We ran LAK on the point defect P_{S} in a sheet of indium monosulfide (InS) (25% P doping) and found that its M_tot per cell is 1 μB and its highest spin magnetic moment among all atomic sites is 0.294 μB. We ran DFT-PBE on the neutral point defect v_{Se} in EuY2Se4 (I-42d, No. 122) (supercell of 28 atoms) and found that its M_tot per cell is 28 μB and its highest spin magnetic moment among all atomic sites is 6.772 μB. We ran DFT-r2SCAN on the point defect S_{Br} in Sr2BN2Br (R-3m, No. 166) (1 out of 4) and found that its M_tot per cell is 1 μB and its highest spin magnetic moment among all atomic sites is 0.195 μB. We ran DFT-PBE on the point defect Cl_{S} (site 4 of 4) in HfTiS4 (Pc, No. 7) (1 out of 16) (remark: doubtful: the cell isn't fully relaxed) and found that its M_tot per cell is 0.004 μB and its highest spin magnetic moment among all atomic sites is 0.005 μB. We ran DFT-PBEsol on the point defect Zn_{Ni} in IrCo2NiAl4 (P4/mmm, No. 123) (1 out of 4) (remark: doubtful) and found that its M_tot per cell is 3.611 μB. We ran DFT-PBEsol on the point defect Br_{S} (next to 1 Pt and 2 Sn) in a sheet of SnPt2S6 (1 out of 18) and found that its M_tot per cell is 1 μB and its highest spin magnetic moment among all atomic sites is 0.359 μB. We ran DFT-PBE on the point defect Cu_{Ni} (8-fold site) in IrCo2Ni3Al6 (Fmmm, No. 69) (1 out of 6) (remark: doubtful) and found that its M_tot per cell is 1.56 μB and its highest spin magnetic moment among all atomic sites is 0.403 μB. We ran DFT-PBEsol on the neutral point defect Mg_{V} in magnesium metavanadate (MgV2O6) (C2/m, No. 12) (supercell of 27 atoms) and found that its M_tot per cell is 0.999 μB and its highest spin magnetic moment among all atomic sites is 0.399 μB. We ran DFT-PBE on the neutral point defect v_{F} (site 2 of 4) in NaSb3F10 (P6_3, No. 173) (supercell of 28 atoms) and found that its M_tot per cell is 1 μB. When a neutral Nb vacancy in 2H-LiNbS2 (P63/mmc) (32-atom cell) is calculated with DFT (LDA) (remark: doubtful), the M_tot per cell is 0.124 μB and the highest spin magnetic moment among all atomic sites is 0.021 μB. When the neutral point defect v_{Sb} in In3As2Sb (P3m1, No. 156) (supercell of 24 atoms) is calculated with DFT-PBEsol (remark: doubtful: the moment doesn't fit the electron count, so bands are partly filled on this k-mesh), the M_tot per cell is 0.539 μB and the highest spin magnetic moment among all atomic sites is 0.051 μB. We ran DFT-PBE on the neutral point defect v_{Mg} in magnesium oxide (MgO) (supercell of 54 atoms) and found that its M_tot per cell is 1.996 μB and its highest spin magnetic moment among all atomic sites is 0.160 μB. We ran r2SCAN+rVV10 on the neutral point defect v_{Mn} in Mn2NiO3 (P-3m1, No. 164) (supercell of 48 atoms) and found that its M_tot per cell is 5 μB and its highest spin magnetic moment among all atomic sites is 4.112 μB. When a vanadium dopant on a S site in thenardite (sodium sulfate) (16.7% V doping) is calculated with DFT-PBE, the M_tot per cell is 1 μB and the highest spin magnetic moment among all atomic sites is 0.213 μB. When Zn substituting for Li in Li2O (R-3m) (under +1.6% of biaxial strain in the (111) plane, 1 in 16) is calculated with DFT-PBEsol (remark: doubtful: the moment doesn't fit the electron count, so bands are partly filled on this k-mesh), the M_tot per cell is 0.531 μB and the highest spin magnetic moment among all atomic sites is 0.096 μB. When the point defect Ga_{C} in CSiO4 (I4_1md, No. 109) (12.5% Ga doping) is calculated with DFT-r2SCAN, the M_tot per cell is 1 μB and the highest spin magnetic moment among all atomic sites is 0.382 μB. When the point defect K_{Ba} in Ba2HfZrO6 (P4/mmm, No. 123) (25% K doping) is calculated with DFT-PBEsol (remark: doubtful: the moment doesn't fit the electron count, so bands are partly filled on this k-mesh), the M_tot per cell is 0.572 μB and the highest spin magnetic moment among all atomic sites is 0.047 μB. We ran DFT-r2SCAN on the point defect Bi_{Te} in Rb2NiTe2 (C2/m, No. 12) (1 out of 14) and found that its M_tot per cell is 1 μB and its highest spin magnetic moment among all atomic sites is 0.368 μB. When Ge substituting for Al (site 2 of 3) in GaAl3O6 (R3) (1 in 12) is calculated with r2SCAN+rVV10, the M_tot per cell is 1 μB and the highest spin magnetic moment among all atomic sites is 0.369 μB. We ran DFT (LDA) on the neutral point defect v_{Si} (site 1 of 4) in SnSi4C5 (R3m, No. 160) (supercell of 30 atoms) and found that its M_tot per cell is 0.000 μB and its highest spin magnetic moment among all atomic sites is 0.000 μB. When the neutral point defect H_{i} in beta-germanium nitride (supercell of 28 atoms) is calculated with DFT-PBE (remark: doubtful), the M_tot per cell is 0.372 μB and the highest spin magnetic moment among all atomic sites is 0.010 μB. We ran AM05 on the neutral point defect Br_{i} in strontium hydride bromide (SrHBr) (P4/nmm, No. 129) (supercell of 24 atoms) (remark: doubtful: a label or description may not fit the structure that was computed) and found that its M_tot per cell is 1 μB and its highest spin magnetic moment among all atomic sites is 0.177 μB. We ran DFT-PBE on the point defect Cl_{S} (site 2 of 2) in 4H-zinc sulfide (P6_3mc, No. 186) (25% Cl doping, +2.4% biaxial strain in the (0001) plane) (remark: doubtful) and found that its M_tot per cell is 0.221 μB and its highest spin magnetic moment among all atomic sites is 0.069 μB. When the neutral point defect v_{Sn} (6-fold site) in spinel tin nitride (Fd-3m, No. 227) (supercell of 28 atoms) is calculated with mBJ (remark: doubtful: the moment doesn't fit the electron count, so bands are partly filled on this k-mesh), the M_tot per cell is 4.114 μB and the highest spin magnetic moment among all atomic sites is 0.587 μB.